Calculated properties

Calculations on PH3 adsorbed on amorphous SiO2 dried to 1.4 free OH per nm², with strained Si atoms exposed (cell footprint 1.45 nm²) with transition-state theory on optB88-vdW//r²SCAN+rVV10 (remark: not checked against measurements; one patch of a glass that a learned potential made; the slab has a lower form) yield a Arrhenius activation energy of molecular desorption (250 °C) of 0.54 eV, a log10 of the rate constant of molecular desorption in s⁻¹ (150 °C) of 9.1, a log10 of the rate constant of molecular desorption in s⁻¹ (250 °C) of 10.3, a log10 of the rate constant of molecular desorption in s⁻¹ (350 °C) of 11.2 and a log10 of the rate constant of molecular desorption in s⁻¹ (450 °C) of 11.7.

With transition-state theory on HSE06-D3(BJ)//r²SCAN+rVV10, we obtain for SiH4 adsorbed on silicon (100) surface, 2×1 dimer reconstruction, with one chlorine atom on each dimer atom (cell footprint 1.18 nm²) (remark: not checked against measurements) a Arrhenius activation energy of molecular desorption (250 °C) of 0.05 eV, a log10 of the rate constant of molecular desorption in s⁻¹ (150 °C) of 12.4, a log10 of the rate constant of molecular desorption in s⁻¹ (250 °C) of 12.5, a log10 of the rate constant of molecular desorption in s⁻¹ (350 °C) of 12.6 and a log10 of the rate constant of molecular desorption in s⁻¹ (450 °C) of 12.6.

Calculations on MoO2Cl2 adsorbed on a full inhibitor layer of butylamine (bound by BuNH2 + OH* → C4H10N* + H2O; 3.6 per nm²), less one molecule per cell, on amorphous Al2O3 with 7.2 OH per nm² (1.11 nm² cell) with transition-state theory on HSE06-D3(BJ)//r²SCAN+rVV10 (remark: not checked against measurements; one patch of a glass that a learned potential made; the slab has a lower form; with estimated vibrations) yield a Arrhenius activation energy of molecular desorption (400 °C) of 1.33 eV, a log10 of the rate constant of molecular desorption in s⁻¹ (250 °C) of 5.1, a log10 of the rate constant of molecular desorption in s⁻¹ (400 °C) of 8.0 and a log10 of the rate constant of molecular desorption in s⁻¹ (550 °C) of 9.8.

With transition-state theory on optB88-vdW//r²SCAN+rVV10, we obtain for H2O adsorbed on a full inhibitor layer of hexamethyldisilazane (bound by SiMe3(NHSiMe3) → Si2C6H18N* + ½ H2; 1.9 per nm²) on bare Ru(0001) (1.57 nm² cell) (remark: r2SCAN+rVV10 missed its lab check on layers' densities and losses) a Arrhenius activation energy of molecular desorption (250 °C) of 0.40 eV, a log10 of the rate constant of molecular desorption in s⁻¹ (150 °C) of 12.0 and a log10 of the rate constant of molecular desorption in s⁻¹ (250 °C) of 12.9.

With transition-state theory on r²SCAN+rVV10, we obtain for (benzene)(1,3-cyclohexadiene)ruthenium adsorbed on a full inhibitor layer of bis(dimethylamino)dimethylsilane (bound by SiMe2(NMe2)2 → SiC4H12N* + C2H6N*; 1.1 per nm²) on bare TiN(100) (1.78 nm² cell) (remark: not checked against measurements; its electronic state is in doubt; with estimated vibrations) a Arrhenius activation energy of molecular desorption (250 °C) of 0.64 eV, a log10 of the prefactor of molecular desorption in s⁻¹ (250 °C) of 17.9, a log10 of the rate constant of molecular desorption in s⁻¹ (150 °C) of 10.3, a log10 of the rate constant of molecular desorption in s⁻¹ (250 °C) of 11.8 and a log10 of the rate constant of molecular desorption in s⁻¹ (350 °C) of 12.7.

With transition-state theory on rev-vdW-DF2//r²SCAN+rVV10, we obtain for (dimethylamino)trimethylsilane adsorbed on bare (110) face of tungsten (cell footprint 1.13 nm²) (remark: this method missed its lab check on desorption) a Arrhenius activation energy of molecular desorption (250 °C) of 1.06 eV, a log10 of the rate constant of molecular desorption in s⁻¹ (150 °C) of 6.4, a log10 of the rate constant of molecular desorption in s⁻¹ (250 °C) of 8.8, a log10 of the rate constant of molecular desorption in s⁻¹ (350 °C) of 10.5 and a log10 of the rate constant of molecular desorption in s⁻¹ (450 °C) of 11.6.

Calculations on HfCl4 adsorbed on a full inhibitor layer of (dimethylamino)trimethylsilane (bound by SiMe3(NMe2) + H* → SiC3H9* + C2H7N; 3.9 per nm²), less one molecule per cell, on amorphous Ta2O5 with 4.7 OH per nm² (1.27 nm² cell) with transition-state theory on r²SCAN+rVV10 (remark: not checked against measurements; one patch of a glass that a learned potential made; the slab has a lower form; with estimated vibrations) yield a Arrhenius activation energy of molecular desorption (250 °C) of 0.84 eV, a log10 of the prefactor of molecular desorption in s⁻¹ (250 °C) of 17.5, a log10 of the rate constant of molecular desorption in s⁻¹ (150 °C) of 7.5, a log10 of the rate constant of molecular desorption in s⁻¹ (250 °C) of 9.4 and a log10 of the rate constant of molecular desorption in s⁻¹ (350 °C) of 10.7.

Calculations on HfCl4 adsorbed on a full inhibitor layer of butanoic acid (bound by nPrCOOH + NH2* → C4H7O2* + NH3; 4.3 per nm²), less one molecule per cell, on non-crystalline Si3N4 with 4.3 surface NH2 and 4.3 surface NH per square nanometer (cell footprint 1.16 nm²) with transition-state theory on rev-vdW-DF2//r²SCAN+rVV10 (remark: not checked against measurements; one patch of a glass that a learned potential made; the slab has a lower form; with estimated vibrations) yield a Arrhenius activation energy of molecular desorption (250 °C) of 1.25 eV, a log10 of the rate constant of molecular desorption in s⁻¹ (150 °C) of 2.9, a log10 of the rate constant of molecular desorption in s⁻¹ (250 °C) of 5.8 and a log10 of the rate constant of molecular desorption in s⁻¹ (350 °C) of 7.7.

With transition-state theory on ωB97M-V//r²SCAN+rVV10, we obtain for HfCl4 adsorbed on a full inhibitor layer of bis(dimethylamino)dimethylsilane (bound by SiMe2(NMe2)2 + 2 H* → SiC4H13N* + C2H7N; 2.0 per nm²) on native oxide of tungsten, modeled as amorphous WO3 with 4.1 OH per nm² (cell footprint 1.46 nm²) (remark: not checked against measurements; one patch of a glass that a learned potential made; other bonds change too; with estimated vibrations) a Arrhenius activation energy of molecular desorption (250 °C) of 1.49 eV, a log10 of the rate constant of molecular desorption in s⁻¹ (150 °C) of 0.1, a log10 of the rate constant of molecular desorption in s⁻¹ (250 °C) of 3.5 and a log10 of the rate constant of molecular desorption in s⁻¹ (350 °C) of 5.8.

Calculations on PH3 adsorbed on p(2×2) asymmetric-dimer structure of clean Si0.5Ge0.5(100) (cell footprint 1.22 nm²) with transition-state theory on rev-vdW-DF2//r²SCAN+rVV10 (remark: not checked against measurements; one random arrangement of the alloy) yield a Arrhenius activation energy of molecular desorption (250 °C) of 0.92 eV, a log10 of the rate constant of molecular desorption in s⁻¹ (150 °C) of 4.7, a log10 of the rate constant of molecular desorption in s⁻¹ (250 °C) of 6.8, a log10 of the rate constant of molecular desorption in s⁻¹ (350 °C) of 8.2 and a log10 of the rate constant of molecular desorption in s⁻¹ (450 °C) of 9.2.

With transition-state theory on rev-vdW-DF2//r²SCAN+rVV10, we obtain for MoCl5 adsorbed on a full inhibitor layer of aniline (bound by aniline + OH* → C6H6N* + H2O; 4.2 per nm²) on amorphous HfO2 with 6.7 OH per nm² (1.19 nm² cell) (remark: not checked against measurements; one patch of a glass that a learned potential made; the adsorbed precursor is ionized, so this holds only at about one per cell; with estimated vibrations) a Arrhenius activation energy of molecular desorption (400 °C) of 0.61 eV, a log10 of the rate constant of molecular desorption in s⁻¹ (250 °C) of 10.6, a log10 of the rate constant of molecular desorption in s⁻¹ (400 °C) of 12.0 and a log10 of the rate constant of molecular desorption in s⁻¹ (550 °C) of 12.8.

With transition-state theory on r²SCAN+rVV10, we obtain for (cyclopentadienyl)tris(dimethylamido)hafnium adsorbed on a full inhibitor layer of 3-hexyne (bound by hexyne → C6H9* + ½ H2; 2.7 per nm²), less one molecule per cell, on bare (111) face of copper (cell footprint 1.48 nm²) (remark: not checked against measurements; with estimated vibrations) a Arrhenius activation energy of molecular desorption (250 °C) of 0.88 eV, a log10 of the prefactor of molecular desorption in s⁻¹ (250 °C) of 19.1, a log10 of the rate constant of molecular desorption in s⁻¹ (150 °C) of 8.6, a log10 of the rate constant of molecular desorption in s⁻¹ (250 °C) of 10.6 and a log10 of the rate constant of molecular desorption in s⁻¹ (350 °C) of 11.9.

Calculations on bis(cyclopentadienyl)ruthenium adsorbed on bare (110) face of molybdenum (cell footprint 1.12 nm²) with transition-state theory on optB88-vdW//r²SCAN+rVV10 (remark: not checked against measurements; crowded by its periodic images; the adsorbed molecule has a nearly broken bond) yield a Arrhenius activation energy of molecular desorption (250 °C) of 3.61 eV, a log10 of the rate constant of molecular desorption in s⁻¹ (150 °C) of -25.8, a log10 of the rate constant of molecular desorption in s⁻¹ (250 °C) of -17.6, a log10 of the rate constant of molecular desorption in s⁻¹ (350 °C) of -12.0 and a log10 of the rate constant of molecular desorption in s⁻¹ (450 °C) of -8.0.